First-principles data

Compound  Space group  System  Theory  Result
sodium lanthanum zirconium oxide NaLaZr2O6  #44  +2% strain applied along the [010] axis  PET-MAD-S 1.6 (machine-learned potential)  elastic strain energy 3.819 meV/atom; σ_uniaxial (tensile > 0) 4.458 GPa
magnesium lead oxide MgPbO3  #148  P = 5 GPa  DFT (PBEsol)  enthalpy difference with respect to the R3c structure 22.27 meV/atom
Cd3Pb3S5Se  #156  -  DFT (PBEsol)  formation energy -0.45 eV per atom
wurtzite GaP  #186  -  PBE+D2  softest optical mode frequency at q = 0 (negative if unstable) 70.33 cm-1
Si3TiO8  #65  -  RPBE  formation energy -1.84 eV per atom
WTeSe  -  2D slab  r²SCAN+rVV10  calculated band gap 1.37 eV
indium bismuth selenide InBiSe  #156  (0001) plane strained biaxially by +0.8%  PBE+D3(BJ)  DOS near EF (about ±0.4 eV) 0.537 states/eV per atom
barium niobium bismuth oxide BaNb2Bi2O11  #166  -  DFT (PBE)  calculated band gap 0.73 eV